Relaxed structures from a DFT study of interstitial Ni at the As core of the Frank partial of vacancy type in GaAs (F-43m)

They can include metastable forms and reference structures, such as a clean host or a free molecule. Learned potentials proposed many of the starting structures, and made any amorphous part.

The defect in the dipole's cell (As308Ga308Ni, charge -2), relaxed in r2SCAN:
617
Lattice="21.3215 -21.2769 -1.8854 20.0624 21.2769 1.9412 0 0 16.0337" pbc="T T T"
As 23.974 -11.878 0.048
Ga 26.293 -11.04 0.026
As 26.293 -8.58 0.033
Ga 28.541 -7.615 0.007
As 33.07 -7.459 0.031
Ga 7.869 -6.599 0.039
Ga 35.272 -6.266 0.049
As 28.514 -5.205 0.023
Ga 24.011 -4.541 0.043
As 7.92 -4.147 0.024
Ga 30.558 -3.881 0.034
As 35.279 -3.737 0.048
Ga 3.363 -2.947 0.024
As 24.107 -2.107 0.04
Ga 29.548 -1.697 0.034
Ga 26.369 -1.222 0.022
As 3.512 -0.468 0.027
As 37.708 -0.357 0.043
As 19.107 -18.345 0.088
Ga 21.5 -17.588 0.087
As 21.589 -15.121 0.069
Ga 23.952 -14.346 0.052
Ga 16.949 -14.1 0.076
As 17.004 -11.635 0.071
Ga 19.35 -10.948 0.065
Ga 12.431 -10.389 0.071
As 19.382 -8.498 0.065
As 12.443 -7.938 0.084
Ga 21.704 -7.754 0.054
Ga 14.81 -7.376 0.063
As 21.711 -5.308 0.056
As 14.84 -4.946 0.063
Ga 17.185 -4.323 0.071
Ga 10.287 -3.564 0.149
Ga 37.638 -2.853 0.052
As 17.241 -1.905 0.079
Ga 19.554 -1.171 0.06
Ga 14.967 2.12 0.226
Ga 12.657 -0.658 0.298
As 10.326 -1.204 0.798
As 12.634 1.747 0.868
Ga 9.47 7.557 1.775
As 7.156 -0.582 1.855
Ga 7.415 3.591 1.949
As 7.361 6.188 1.933
As 14.087 7.645 1.92
As 9.537 10.022 1.874
As 16.305 11.022 1.948
Ga 11.683 11.326 1.909
Ga 27.465 -14.289 2.022
As 27.474 -11.783 2.04
Ga 29.689 -10.628 2.011
As 29.762 -8.161 2.031
Ga 25.154 -7.765 2.04
As 8.968 -7.562 2.046
Ga 31.892 -6.789 2.039
As 25.154 -5.313 2.043
Ga 27.413 -4.385 2.027
As 31.889 -4.276 2.04
As 4.512 -3.826 2.026
Ga 6.894 -3.07 2.004
Ga 34.053 -2.937 2.045
As 27.734 -1.953 2.029
Ga 22.995 -1.246 2.047
As 34.063 -0.306 2.036
Ga 4.835 0.287 2.028
Ga 38.956 0.45 2.043
Ga 31.875 0.996 2.027
As 22.994 1.182 2.045
Ga 25.299 1.957 2.032
As 4.983 2.806 2.002
As 32.156 3.479 2.019
Ga 34.542 4.033 2.021
As 25.303 4.364 2.022
As 18.541 4.527 2.042
Ga 27.647 4.934 2.019
Ga 20.825 5.308 2.025
As 34.653 6.52 2.011
As 27.726 7.367 2.003
As 20.847 7.747 1.991
Ga 30.105 7.875 2.005
Ga 23.159 8.488 1.995
Ga 16.327 8.578 1.961
As 30.125 10.33 1.996
As 23.189 10.929 1.979
Ga 25.529 11.619 1.987
Ga 18.609 11.866 1.962
As 25.568 14.061 1.978
As 18.637 14.322 1.952
Ga 20.978 15.109 1.962
As 21.048 17.566 1.952
As 22.681 -18.41 2.098
Ga 17.938 -17.492 2.09
As 25.122 -15.15 2.063
As 18.065 -15.013 2.078
Ga 20.429 -14.281 2.073
As 20.483 -11.815 2.067
As 13.548 -11.332 2.068
Ga 22.82 -11.047 2.054
Ga 15.901 -10.712 2.075
As 22.845 -8.587 2.055
As 15.924 -8.263 2.077
Ga 18.271 -7.62 2.071
Ga 11.338 -7.019 2.104
As 18.297 -5.183 2.075
As 11.37 -4.582 2.136
Ga 20.609 -4.451 2.063
Ga 13.754 -4.129 2.099
As 20.689 -2.014 2.059
Ga 16.168 -1.088 2.122
As 16.275 1.31 2.1
Ga 18.529 2.097 2.069
Ga 13.973 5.246 2.122
As 13.837 -1.74 2.156
As 11.554 4.733 2.504
As 12.747 1.496 3.382
As 10.846 6.871 3.656
Ga 12.888 8.267 3.901
As 12.889 10.704 3.921
Ga 15.126 11.766 3.95
As 15.146 14.246 3.941
As 17.501 17.597 3.944
Ga 19.873 18.4 3.95
As 19.971 20.876 3.934
Ga 26.277 -11.037 4.043
As 26.282 -8.576 4.048
Ga 28.516 -7.583 4.028
As 33.073 -7.472 4.041
Ga 7.865 -6.615 4.043
As 28.499 -5.183 4.039
As 7.903 -4.149 4.023
Ga 30.555 -3.879 4.042
As 35.277 -3.739 4.047
Ga 3.35 -2.955 4.016
Ga 29.545 -1.696 4.018
Ga 26.373 -1.227 4.043
As 3.468 -0.476 3.99
As 37.702 -0.355 4.044
Ga 8.195 0.075 4.013
Ga 1.149 0.392 3.995
As 30.536 0.502 4.037
Ga 35.357 0.514 4.031
As 26.403 1.154 4.045
Ga 15.038 2.104 4.026
As 8.55 2.595 4.011
As 35.616 3.047 4.029
Ga 3.764 3.642 3.971
As 28.738 4.122 4.042
As 21.918 4.456 4.037
Ga 31.125 4.485 4.036
Ga 24.222 5.198 4.042
Ga 17.425 5.343 4.043
As 31.213 6.942 4.015
Ga 33.578 7.487 4.017
As 24.272 7.626 3.999
As 17.436 7.778 3.984
Ga 26.611 8.283 3.986
Ga 19.731 8.587 3.996
As 26.642 10.713 3.984
As 19.748 11.035 3.973
Ga 29.014 11.263 3.997
Ga 22.074 11.803 3.98
As 22.121 14.257 3.969
Ga 24.476 14.988 3.978
Ga 17.464 15.128 3.953
As 19.103 -18.345 4.099
Ga 21.495 -17.586 4.098
As 21.582 -15.12 4.082
Ga 23.942 -14.345 4.068
Ga 16.948 -14.108 4.082
As 23.963 -11.877 4.063
As 17.005 -11.643 4.076
Ga 19.352 -10.952 4.073
Ga 12.447 -10.413 4.076
As 19.385 -8.501 4.072
As 12.47 -7.974 4.079
Ga 21.707 -7.756 4.061
Ga 14.827 -7.38 4.101
Ga 35.272 -6.268 4.055
As 21.716 -5.31 4.063
As 14.863 -4.949 4.12
Ga 24.016 -4.543 4.05
Ga 17.206 -4.332 4.095
Ga 37.634 -2.852 4.058
As 24.111 -2.109 4.052
As 17.3 -1.915 4.107
Ga 19.596 -1.167 4.077
Ga 12.708 -0.795 4.133
As 19.575 1.265 4.096
Ga 21.868 2.023 4.053
As 15.168 4.5 4.081
Ga 10.28 -3.654 4.175
Ga 11.015 3.091 4.231
As 10.342 -1.231 4.768
Ga 28.616 1.832 4.799
Ga 9.56 7.314 5.777
As 9.597 9.871 5.831
As 7.347 6.14 5.889
As 13.992 7.519 5.935
Ga 11.682 11.303 5.922
Ga 27.498 -14.317 6.036
As 27.488 -11.805 6.032
Ga 29.717 -10.672 5.955
As 29.774 -8.191 6.005
As 8.976 -7.569 6.05
Ga 31.891 -6.787 6.037
Ga 27.41 -4.376 6.048
As 31.889 -4.271 6.046
As 4.472 -3.848 6.028
Ga 6.847 -3.163 6.031
As 27.748 -1.947 6.047
As 6.923 -0.639 6.013
As 34.126 -0.336 6.046
Ga 4.658 0.325 6.003
Ga 31.936 0.875 6.037
Ga 25.229 1.918 6.041
As 4.951 2.812 5.986
As 32.154 3.415 6.028
Ga 7.386 3.579 5.982
Ga 34.528 4.022 6.033
As 25.345 4.346 6.028
Ga 27.673 5.066 6.024
Ga 20.807 5.294 6.041
As 34.651 6.51 6.024
As 27.711 7.462 6.01
As 20.857 7.736 5.997
Ga 30.107 7.889 6.013
Ga 16.244 8.511 5.978
Ga 23.168 8.487 6.001
As 30.135 10.338 6.003
As 23.189 10.927 5.986
As 16.28 10.976 5.96
Ga 25.534 11.596 5.993
Ga 18.588 11.842 5.972
As 25.567 14.045 5.982
As 18.624 14.304 5.961
Ga 20.967 15.097 5.967
As 21.037 17.557 5.958
As 22.687 -18.409 6.106
Ga 17.937 -17.491 6.101
As 25.137 -15.152 6.068
As 18.061 -15.01 6.091
Ga 20.424 -14.279 6.086
As 20.479 -11.814 6.08
As 13.547 -11.333 6.089
Ga 22.816 -11.045 6.069
Ga 15.906 -10.737 6.086
As 22.842 -8.584 6.068
As 15.938 -8.296 6.09
Ga 25.149 -7.758 6.054
Ga 18.279 -7.634 6.085
Ga 11.363 -7.091 6.088
As 25.152 -5.307 6.057
As 18.308 -5.201 6.092
As 11.414 -4.667 6.096
Ga 20.617 -4.463 6.075
Ga 13.748 -4.011 6.112
Ga 34.069 -2.952 6.053
As 20.694 -2.029 6.083
As 13.857 -1.566 6.148
Ga 22.995 -1.257 6.064
Ga 16.206 -1.036 6.099
Ga 38.942 0.451 6.054
As 22.953 1.17 6.054
As 16.064 1.367 6.133
Ga 18.393 2.107 6.081
As 18.508 4.535 6.068
Ga 13.891 5.067 6.066
As 12.103 3.429 6.368
As 10.379 -1.191 7.324
Ga 28.617 1.833 7.272
As 10.703 6.854 7.838
Ga 8.313 0.198 7.899
Ga 12.824 8.191 7.931
As 12.872 10.657 7.932
As 15.138 14.239 7.949
As 19.961 20.878 7.944
Ga 26.292 -11.042 8.043
As 26.292 -8.581 8.049
Ga 28.54 -7.615 8.024
As 33.069 -7.46 8.048
Ga 7.871 -6.634 8.05
As 28.513 -5.205 8.04
As 7.915 -4.169 8.028
Ga 10.281 -3.612 7.99
Ga 3.348 -2.959 8.031
Ga 29.548 -1.698 8.049
Ga 26.372 -1.222 8.046
As 3.452 -0.475 8.018
Ga 1.134 0.395 8.013
As 30.535 0.502 8.037
As 26.405 1.158 8.036
As 8.575 2.817 8.028
As 35.616 3.045 8.039
Ga 3.773 3.645 7.993
As 28.736 4.127 8.012
As 21.925 4.453 8.04
Ga 31.125 4.484 8.017
Ga 24.227 5.196 8.014
As 31.213 6.941 8.016
Ga 33.577 7.486 8.029
As 24.271 7.625 8.011
As 17.446 7.778 7.98
Ga 26.61 8.28 8.031
Ga 19.738 8.584 7.99
As 26.641 10.711 8.008
As 19.748 11.031 7.978
Ga 29.014 11.256 8.004
Ga 15.105 11.751 7.954
Ga 22.072 11.796 7.987
As 22.112 14.248 7.975
Ga 24.464 14.965 7.979
Ga 17.458 15.124 7.96
As 17.496 17.596 7.952
Ga 19.869 18.4 7.957
As 19.108 -18.345 8.107
Ga 21.501 -17.587 8.11
As 21.588 -15.121 8.088
Ga 23.95 -14.347 8.077
Ga 16.95 -14.103 8.098
As 23.973 -11.879 8.067
As 17.006 -11.638 8.096
Ga 19.352 -10.951 8.088
Ga 12.435 -10.408 8.098
As 19.385 -8.501 8.092
As 12.455 -7.96 8.111
Ga 21.706 -7.755 8.077
Ga 14.821 -7.391 8.082
Ga 35.271 -6.266 8.067
As 21.715 -5.309 8.082
As 14.856 -4.963 8.086
Ga 24.013 -4.541 8.065
Ga 17.199 -4.331 8.091
Ga 30.557 -3.882 8.052
As 35.277 -3.738 8.065
Ga 37.636 -2.853 8.07
As 24.112 -2.107 8.069
As 17.268 -1.912 8.107
Ga 19.575 -1.173 8.088
Ga 12.693 -0.597 8.11
As 37.703 -0.356 8.066
Ga 35.358 0.513 8.062
As 19.576 1.259 8.055
Ga 21.869 2.019 8.056
As 15.11 4.519 8.113
Ga 17.383 5.346 8.078
Ga 14.961 2.114 8.23
Ga 10.726 4.337 8.151
As 12.612 1.736 8.886
Ga 9.472 7.558 9.8
As 7.055 -0.657 9.907
As 7.355 6.184 9.946
As 14.088 7.651 9.938
As 9.533 10.022 9.891
Ga 11.683 11.325 9.927
Ga 29.688 -10.627 10.032
As 29.762 -8.161 10.047
Ga 27.415 -4.385 10.046
As 4.489 -3.841 10.037
Ga 6.876 -3.172 10.022
Ga 4.746 0.312 9.988
Ga 31.875 0.996 10.046
Ga 25.298 1.956 10.05
As 4.961 2.814 10.015
As 32.157 3.479 10.038
Ga 7.38 3.602 10.03
Ga 34.543 4.031 10.043
As 25.302 4.363 10.039
Ga 27.646 4.932 10.036
Ga 20.825 5.306 10.042
As 34.654 6.516 10.037
As 27.725 7.365 10.019
As 20.846 7.745 10.008
Ga 30.104 7.869 10.021
Ga 23.159 8.485 10.011
Ga 16.332 8.578 9.977
As 30.126 10.324 10.012
As 23.188 10.927 9.996
As 16.304 11.022 9.964
Ga 25.529 11.611 10.001
Ga 18.609 11.864 9.978
As 25.565 14.055 9.988
As 18.633 14.32 9.968
Ga 20.974 15.103 9.976
As 21.037 17.561 9.966
As 22.689 -18.412 10.118
Ga 17.941 -17.494 10.111
As 25.126 -15.156 10.083
As 18.067 -15.014 10.099
Ga 20.431 -14.283 10.096
Ga 27.469 -14.294 10.055
As 20.485 -11.818 10.088
As 27.475 -11.787 10.053
As 13.546 -11.326 10.101
Ga 22.822 -11.049 10.075
Ga 15.9 -10.71 10.098
As 22.847 -8.589 10.075
As 15.922 -8.26 10.105
Ga 25.155 -7.766 10.058
As 8.962 -7.564 10.065
Ga 18.269 -7.619 10.094
Ga 11.318 -6.971 10.08
Ga 31.893 -6.789 10.056
As 25.157 -5.314 10.063
As 18.293 -5.181 10.103
As 11.332 -4.504 10.079
Ga 20.607 -4.451 10.086
As 31.889 -4.276 10.057
Ga 13.736 -4.116 10.09
Ga 34.053 -2.937 10.063
As 20.682 -2.014 10.095
As 27.737 -1.953 10.051
As 13.751 -1.722 10.063
Ga 22.99 -1.246 10.074
Ga 16.11 -1.078 10.095
As 34.062 -0.306 10.057
Ga 38.955 0.451 10.067
As 22.992 1.181 10.064
As 16.267 1.316 10.108
Ga 18.527 2.095 10.079
As 18.539 4.526 10.06
Ga 13.987 5.255 10.141
As 11.565 4.734 10.547
As 12.776 1.517 11.395
As 10.843 6.874 11.681
Ga 12.89 8.267 11.922
As 12.889 10.705 11.939
Ga 28.518 -7.583 12.045
Ga 3.363 -2.956 12.046
Ga 29.548 -1.696 12.034
As 3.524 -0.476 12.024
Ga 8.085 0.12 11.997
Ga 1.183 0.388 12.015
Ga 15.057 2.126 12.045
As 8.533 2.611 12.048
As 35.618 3.045 12.049
Ga 3.771 3.635 12.023
As 31.212 6.943 12.033
Ga 33.576 7.49 12.042
As 24.272 7.626 12.017
As 17.439 7.782 12.003
Ga 26.611 8.283 12.002
Ga 19.733 8.588 12.013
As 26.642 10.714 12.001
As 19.747 11.035 11.99
Ga 29.017 11.259 12.012
Ga 15.126 11.766 11.967
Ga 22.073 11.799 11.997
As 15.147 14.246 11.958
As 22.116 14.252 11.984
Ga 24.47 14.969 11.993
Ga 17.465 15.128 11.971
As 17.501 17.597 11.961
Ga 19.874 18.4 11.97
As 19.971 20.876 11.964
As 19.11 -18.346 12.117
Ga 21.504 -17.591 12.123
As 21.588 -15.125 12.101
Ga 23.949 -14.35 12.092
Ga 16.948 -14.106 12.1
As 23.967 -11.881 12.08
As 17.004 -11.64 12.096
Ga 19.352 -10.951 12.092
Ga 26.281 -11.04 12.061
Ga 12.433 -10.365 12.09
As 26.285 -8.578 12.064
As 19.384 -8.501 12.092
As 12.438 -7.908 12.09
Ga 21.707 -7.756 12.08
As 33.075 -7.472 12.058
Ga 14.805 -7.354 12.114
Ga 7.856 -6.625 12.066
Ga 35.274 -6.268 12.073
As 21.715 -5.31 12.083
As 28.502 -5.183 12.057
As 14.825 -4.918 12.134
Ga 24.015 -4.544 12.069
Ga 17.176 -4.316 12.106
As 7.88 -4.161 12.061
Ga 30.557 -3.878 12.06
As 35.279 -3.738 12.064
Ga 37.638 -2.853 12.077
As 24.11 -2.11 12.073
As 17.216 -1.896 12.118
Ga 19.537 -1.165 12.091
Ga 26.373 -1.227 12.062
Ga 12.719 -0.783 12.078
As 37.706 -0.356 12.067
As 30.534 0.503 12.055
Ga 35.359 0.514 12.052
As 26.401 1.154 12.063
As 19.563 1.266 12.112
Ga 21.861 2.02 12.068
As 28.737 4.123 12.059
As 15.172 4.516 12.105
As 21.915 4.454 12.054
Ga 31.125 4.485 12.054
Ga 24.22 5.196 12.059
Ga 17.431 5.35 12.063
Ga 10.246 -3.643 12.153
As 10.297 -1.176 12.241
Ga 11.018 3.072 12.262
Ga 28.615 1.833 12.816
Ga 9.554 7.322 13.816
As 9.601 9.876 13.849
As 7.354 6.141 13.912
Ga 11.684 11.304 13.942
Ga 29.719 -10.67 13.975
As 29.776 -8.189 14.022
As 4.984 2.81 14.019
As 32.154 3.416 14.046
As 25.344 4.346 14.045
Ga 27.673 5.069 14.041
As 34.652 6.511 14.044
As 13.991 7.517 13.956
As 27.712 7.466 14.028
As 20.857 7.735 14.014
Ga 30.108 7.895 14.031
Ga 16.242 8.512 13.997
Ga 23.167 8.485 14.019
As 30.133 10.346 14.023
As 23.188 10.925 14.004
As 16.281 10.977 13.977
Ga 25.532 11.593 14.011
Ga 18.588 11.844 13.99
As 25.559 14.042 14.003
As 18.627 14.307 13.978
Ga 20.971 15.099 13.987
As 21.045 17.56 13.974
As 22.7 -18.411 14.127
Ga 17.938 -17.492 14.117
As 25.147 -15.158 14.087
As 18.063 -15.011 14.106
Ga 20.427 -14.281 14.102
Ga 27.507 -14.312 14.058
As 20.482 -11.815 14.096
As 27.49 -11.801 14.05
As 13.539 -11.313 14.095
Ga 22.818 -11.045 14.084
Ga 15.899 -10.723 14.099
As 22.844 -8.585 14.084
As 15.925 -8.279 14.099
Ga 25.152 -7.761 14.07
As 8.97 -7.554 14.076
Ga 18.268 -7.624 14.096
Ga 11.339 -7 14.114
Ga 31.892 -6.787 14.055
As 25.154 -5.309 14.073
As 18.291 -5.19 14.1
Ga 20.603 -4.459 14.086
Ga 27.412 -4.376 14.064
As 31.891 -4.272 14.063
Ga 13.706 -3.974 14.133
As 4.49 -3.837 14.055
Ga 6.863 -3.097 14.062
Ga 34.07 -2.953 14.07
As 20.668 -2.025 14.086
As 27.751 -1.948 14.063
Ga 22.976 -1.256 14.073
Ga 16.103 -1.032 14.129
As 34.125 -0.337 14.064
Ga 4.764 0.313 14.054
Ga 38.962 0.449 14.071
Ga 31.936 0.876 14.055
As 22.948 1.171 14.069
Ga 25.225 1.917 14.057
Ga 18.384 2.104 14.1
Ga 7.428 3.572 14.096
Ga 34.528 4.023 14.051
As 18.507 4.533 14.087
Ga 13.883 5.062 14.094
Ga 20.805 5.292 14.059
As 11.356 -4.557 14.155
As 13.723 -1.528 14.203
As 7.079 -0.593 14.164
As 16.054 1.373 14.155
As 12.087 3.434 14.4
Ga 9.883 -0.575 14.523
Ga 28.615 1.834 15.289
As 10.706 6.824 15.859
Ni 8.386 0.188 15.999
Ga 1.181 0.389 16.033
Ga 3.792 3.632 16.022
As 28.736 4.129 16.028
Ga 31.125 4.487 16.034
Ga 24.227 5.197 16.032
As 31.212 6.945 16.033
Ga 33.573 7.5 16.04
As 24.272 7.627 16.029
As 17.448 7.784 15.997
Ga 12.811 8.181 15.951
Ga 26.612 8.285 16.049
Ga 19.74 8.588 16.007
As 12.873 10.651 15.95
As 26.642 10.717 16.028
As 19.75 11.035 15.995
Ga 29.015 11.27 16.025
Ga 15.104 11.75 15.972
Ga 22.074 11.801 16.005
As 15.14 14.239 15.967
As 22.117 14.254 15.994
Ga 24.47 14.977 16.004
Ga 17.461 15.126 15.978
As 17.503 17.597 15.969
Ga 19.88 18.401 15.978
As 19.99 20.878 15.965
As 30.533 0.503 16.053
Ga 35.361 0.513 16.075
As 26.403 1.158 16.051
As 19.572 1.261 16.073
Ga 21.866 2.019 16.074
As 8.607 2.671 16.067
As 35.617 3.044 16.054
As 15.117 4.524 16.134
As 21.925 4.453 16.057
Ga 17.384 5.354 16.094
Ga 10.604 4.277 16.156
